{"formula": "monoclinic AuAlS2", "sg": "P2/c, #13", "case": "+0.75% [001] uniaxial strain", "xc": "HSE06", "calculated E_gap [eV]": 1.38}
{"formula": "tetragonal LaScRhSi2", "sg": "I-4m2, #119", "xc": "HSE06", "calculated E_gap [eV]": 0.00}
{"formula": "rhombohedral Sc3O", "sg": "R-3c, #167", "xc": "PBEsol", "calculated E_gap [eV]": 0.00}
{"formula": "rhombohedral Mo2Si3C5", "sg": "R3m, #160", "case": "biaxially strained by +1% in the (0001) plane", "xc": "r²SCAN", "calculated E_gap [eV]": 0.00}
{"formula": "monoclinic ZrSnO4", "sg": "P21/c, #14", "xc": "HSE06", "calculated E_gap [eV]": 4.40}
{"formula": "Zn2SSe", "sg": "I-42d", "xc": "HSE06", "calculated E_gap [eV]": 2.75}
{"formula": "cubic ordered Na0.75Li0.25Br", "sg": "Pm-3m, #221", "xc": "r²SCAN", "calculated E_gap [eV]": 5.11}
{"formula": "hexagonal Ti6ZnSi", "sg": "P-6m2, #187", "xc": "LDA (VWN)", "calculated E_gap [eV]": 0.00}
{"formula": "rhombohedral GaGeSb", "sg": "R-3m, #166", "xc": "r²SCAN+SOC", "calculated E_gap [eV]": 0.00}
{"formula": "LuAuO", "sg": "P4/nmm", "case": "on the lattice of LaAuO", "xc": "LDA", "calculated E_gap [eV]": 0.00}
{"formula": "hexagonal HfNbAsP", "sg": "P-6m2, #187", "xc": "LDA", "calculated E_gap [eV]": 0.00}
{"formula": "trigonal Al3As2Sb", "sg": "P3m1, #156", "xc": "B3LYP", "calculated E_gap [eV]": 1.67}